Simulation summary

NaCoZnH6 [P312] / DFT (r2SCAN) / valence-band separation E_v1 − E_v2: 0.00 eV
tetragonal Sc2Lu2Si2C [I4/mmm] / hybrid DFT (HSE06) / calculated VBM–CBM gap: 0.0 eV
monoclinic Zr2PdS4 [Cm] / r2SCAN shifted to the HSE06 gap / calculated absorption onset relative to the band gap: 0.19 eV / direct optical absorption onset E_onset at 10 μm⁻¹: 1.71 eV / direct-transition absorption coefficient α(589 nm): 36 per μm / theoretical maximum power conversion efficiency of a 0.5 μm thick solar cell from direct absorption: 27.9 %
hexagonal Ga6Y2Ca [P6/mmm] / DFT (r2SCAN) / reflectivity at 450 nm: 38 % / reflectivity at 550 nm: 45 % / reflectivity at 633 nm: 55 % / reflectivity at 650 nm: 56 %